Task: estimate the r2SCAN+D3(BJ) result for Sb substituting for Se in trigonal Se (P3121) (1 in 27).
Answer: lattice parameter along the a axis 4.260 Å, unit cell dimension c 5.075 Å, average of the 2 shortest interatomic distances from the doping site 2.627 Å and relative change in volume per atom -1.775 %

Task: estimate the DFT (PBEsol) result for As replacing Se (As_Se) in trigonal SeSn₃Te₂ (No. 164) (1 in 4).
Answer: lattice parameter along the a axis 4.342 Å, unit cell dimension c 10.66 Å, average of the 6 shortest interatomic distances from the doping site 2.914 Å and relative change in volume per atom -1.008 %